Simulation summary

| Crystal | Symmetry | System | Functional | Result |
|---|---|---|---|---|
| TlInI2 | Amm2 | element: Tl | PBEsol, harmonic | PBEsol frequency of the lowest zone-center optical mode (imaginary shown as negative) 24 cm-1; highest Γ-point phonon frequency without LO-TO splitting (PBEsol) 88 cm-1; PBEsol-calculated frequency of the lowest-lying cell-doubling phonon (negative for an unstable mode) 18 cm-1; most negative phonon frequency (PBEsol, 0 if no imaginary modes) 0 cm-1; highest phonon frequency calculated with PBEsol 108 cm-1; ⟨ωph⟩ from PBEsol 54 cm-1 |
| Cs2KBi | F-43m | element: K | PBEsol, harmonic | PBEsol frequency of the lowest zone-center optical mode (imaginary shown as negative) 40 cm-1; highest Γ-point phonon frequency without LO-TO splitting (PBEsol) 90 cm-1; PBEsol-calculated frequency of the lowest-lying cell-doubling phonon (negative for an unstable mode) 6 cm-1; most negative phonon frequency (PBEsol, 0 if no imaginary modes) 0 cm-1; highest phonon frequency calculated with PBEsol 97 cm-1; ⟨ωph⟩ from PBEsol 56 cm-1 |
| RbInP2Se6 | P312 | element: Rb | PBEsol, harmonic | PBEsol frequency of the lowest zone-center optical mode (imaginary shown as negative) -17 cm-1; highest Γ-point phonon frequency without LO-TO splitting (PBEsol) 455 cm-1; PBEsol-calculated frequency of the lowest-lying cell-doubling phonon (negative for an unstable mode) -11 cm-1; most negative phonon frequency (PBEsol, 0 if no imaginary modes) -17 cm-1; highest phonon frequency calculated with PBEsol 455 cm-1 |
| SrCdBiH | P3m1 | element: Sr | PBEsol, harmonic | PBEsol frequency of the lowest zone-center optical mode (imaginary shown as negative) 87 cm-1; highest Γ-point phonon frequency without LO-TO splitting (PBEsol) 1161 cm-1; PBEsol-calculated frequency of the lowest-lying cell-doubling phonon (negative for an unstable mode) 22 cm-1; most negative phonon frequency (PBEsol, 0 if no imaginary modes) 0 cm-1; highest phonon frequency calculated with PBEsol 1227 cm-1; ⟨ωph⟩ from PBEsol 250 cm-1 |